Simulation summary

HSE predicts that aluminum orthoborate in #15 has a theoretical band gap of 8.64 eV.
HSE predicts that diselenium dibromide in #14 has a theoretical band gap of 2.61 eV.
HSE gives NaBe2B in #225 a theoretical band gap of 0.00 eV.
HSE predicts that BaBeGe2Te6 in #1 has a theoretical band gap of 1.35 eV.